Calculated properties

Boltzmann equation in r2SCAN gives Ag6Ge4Si6P12S (I-43m) (temperature: 300) a mean lattice thermal conductivity at 300 K by the Boltzmann equation in r2SCAN of 0.51 W/(m K), a lattice thermal conductivity in its worst direction at 300 K by the Boltzmann equation in r2SCAN of 0.51 W/(m K), a ratio of the best direction's lattice thermal conductivity to the worst's at 300 K by the Boltzmann equation in r2SCAN of 1.00, a mean width of the phonons, as a share of their frequency, at 300 K by the Boltzmann equation in r2SCAN of 6.70 % and a share of the lattice thermal conductivity that is tunnelling between modes at 300 K by the Boltzmann equation in r2SCAN of 44.51 %. r2SCAN meta-GGA predicts that the (311) surface of LaMg3 (Fm-3m) has a work function of 3.19 eV.